Calculated properties

interstitial H atom near the interface of a GeO$_{2}$ layer on Ge(001), 6.3 Å into the Ge from interface 1, bonded to 2 Ge at charge +1, bonded to 1 Ge at charge -1 | TASK (remark: one site in one model; a metastable level in HSE06; the same calculation in HSE06 missed its lab check) | thermodynamic transition level ε(+1/0) relative to the Ge valence band maximum 0.52 eV
N incorporated in place of trivalent Ge (bonded to three Ge) near the interface of the Al$_{2}$O$_{3}$/Ge(001) stack, 0.5 Å into the Ge from interface 2, the lower (001) face of Ge against Al2O3 | TASK (remark: one site in one model; one charge is only metastable; the same calculation in HSE06 missed its lab check) | thermodynamic transition level ε(-1/-2) relative to the Ge valence band maximum 0.74 eV